First-principles data

CoAl (110) in contact with SrF$_{2}$ (110) (fluorite type) | r²SCAN+rVV10 | interfacial separation 2.24 Å
Mo (110) in contact with ScPO$_{4}$ (100) (zircon type) | r²SCAN+rVV10 | interfacial separation 2.03 Å
Os(0001) on Sr2TiO4(001) (K2NiF4 structure) | r²SCAN+rVV10 (remark: the interface didn't stay intact) | interfacial separation 2.48 Å
TiN (001) in contact with LaOCl (001) (matlockite type) | r²SCAN+rVV10 | interfacial separation 2.95 Å
Pd (111) in contact with Ti$_{2}$N (111) (anti-rutile type) | r²SCAN+rVV10 | interfacial separation 2.05 Å
Ru (0001) in contact with CaCO$_{3}$ (10$\bar{1}$4) (calcite type) | r²SCAN+rVV10 | interfacial separation 2.23 Å
Ti (0001) in contact with VB (101) (CrB type) | r²SCAN+rVV10 | interfacial separation 1.63 Å
Cd (0001) in contact with ZrO$_{2}$ (101) (tetragonal zirconia structure) | r²SCAN+rVV10 | interfacial separation 2.71 Å